Simulation summary

DFT-r2SCAN gives PbCuAs [P42/mmc] a density of states within about 0.2 eV of the Fermi energy of 0.178 states/eV per atom.
RPBE predicts that Co6MoTa [P4/mmm] has a density of states within about 0.2 eV of the Fermi energy of 0.848 states/eV per atom, a spin polarization near the Fermi level of 2.77 % and a maximum atom-resolved spin moment of 0.373 μ_B.
DFT-PBE gives WTaC2 [R-3m] a density of states within about 0.2 eV of the Fermi energy of 0.366 states/eV per atom and a Fermi velocity averaged over the Fermi surface of 7.592 10⁵ m/s.
optB88-vdW predicts that MoVS4 [P-6m2] has a density of states within about 0.2 eV of the Fermi energy of 0.287 states/eV per atom, a spin polarization near the Fermi level of -40.57 % and a maximum atom-resolved spin moment of 0.772 μ_B.
DFT (LDA) predicts that AlCoFe2 [P4/mmm] has a density of states within about 0.2 eV of the Fermi energy of 0.989 states/eV per atom, a Fermi velocity averaged over the Fermi surface of 2.310 10⁵ m/s, a spin polarization near the Fermi level of -48.76 % and a maximum atom-resolved spin moment of 1.847 μ_B.
DFT-r2SCAN gives half-Heusler ErNiSb [F-43m] (remark: doubtful) a density of states within about 0.2 eV of the Fermi energy of 0.346 states/eV per atom and a spin polarization near the Fermi level of -80.60 %.
revPBE predicts that RuAl2 [P-3m1] (on the lattice of Al2Cu) has a density of states within about 0.2 eV of the Fermi energy of 0.641 states/eV per atom.
DFT-PBEsol gives VTaN2 [P-6m2] (-2.4% biaxial strain in the (10-10) plane) a density of states within about 0.2 eV of the Fermi energy of 0.108 states/eV per atom.